According to r2SCAN meta-GGA, Ba4CaO12Sn3 [Im-3m] has a volume of 15.0 Å³/atom.

At the r2SCAN shifted to the HSE06 gap+SOC level, Cl6ILi [C2/m] shows a refractive index at long wavelengths of 2.33, an electronic permittivity of 5.41, a refractive index at 589 nm of 2.61, a birefringence at long wavelengths of 0.072, a birefringence at 589 nm of 0.076 and a Abbe number of 4.2.